First-principles data

When orthorhombic tungsten monophosphide is calculated with OFR2, the electronic DOS in a window of about ±0.4 eV centered on the Fermi energy is 0.462 states/eV per atom.

We ran r2SCAN+SOC on the neutral hydrogen interstitial (H_i) in tungsten molybdenum aluminum nitride (WMo2AlN4) in P3m1 (32-site supercell) and found that its electronic DOS in a window of about ±0.4 eV centered on the Fermi energy is 0.472 states/eV per atom.

We ran r²SCAN on neutral antisite carbon on the sulfur sublattice (CS) in Sc8C3NS3 in R-3m (30-site supercell) (remark: doubtful: the average over energy may be far from the value at the Fermi level itself, and can even change the other way) and found that its electronic DOS in a window of about ±0.4 eV centered on the Fermi energy is 0.243 states/eV per atom.

When substitutional gold on the silver site (AuAg) in silver thallium oxide (AgTlO2) in R-3m (x_Au = 25%) is calculated with SCAN, the electronic DOS in a window of about ±0.4 eV centered on the Fermi energy is 0.228 states/eV per atom.

We ran r²SCAN on a neutral ruthenium self-interstitial (Ru_i) in LaRuIn5 intermetallic in P4/mmm (28-site supercell) and found that its electronic DOS in a window of about ±0.4 eV centered on the Fermi energy is 0.455 states/eV per atom.

We ran r2SCAN-L on niobium telluride (Nb3Te4) in P63/m and found that its electronic DOS in a window of about ±0.4 eV centered on the Fermi energy is 0.448 states/eV per atom.

We ran GGA-PBEsol on Ge substituting for Al in In5Al in Fmmm (1 in 4) and found that its electronic DOS in a window of about ±0.4 eV centered on the Fermi energy is 0.438 states/eV per atom.

When nickel monoselenide in R-3m is calculated with rVV10, the electronic DOS in a window of about ±0.4 eV centered on the Fermi energy is 0.850 states/eV per atom.

We ran LDA on Ta2Fe3Co in P63/mmc and found that its electronic DOS in a window of about ±0.4 eV centered on the Fermi energy is 1.400 states/eV per atom, its spin polarisation in the vicinity of the Fermi level is -6.98 % and its maximum local spin moment is 1.354 μ_B.

When substitutional tin on the gold site (SnAu) in purple gold (AuAl2) (x_Sn = 7.69%) is calculated with HSE, the electronic DOS in a window of about ±0.4 eV centered on the Fermi energy is 0.229 states/eV per atom.

When La2Pd4GeAs3 in C222 is calculated with rev-vdW-DF2, the electronic DOS in a window of about ±0.4 eV centered on the Fermi energy is 0.417 states/eV per atom.

We ran GGA-PBEsol on Ca6Cu2PdAu3 intermetallic in Cmmm and found that its electronic DOS in a window of about ±0.4 eV centered on the Fermi energy is 0.569 states/eV per atom, its polycrystalline shear modulus in the Voigt-Reuss-Hill approximation is 23.78 GPa, its VRH-averaged elastic modulus E is 62.03 GPa, its highest Gamma-point phonon wavenumber of the calculated cell is 214.8 cm^-1, its excess enthalpy over a mechanical mixture of P4/mmm Ca2PdAu and P4/mmm Ca2CuAu is -2.432 meV atom⁻¹ and its Poisson's ratio (Hill) is 0.304.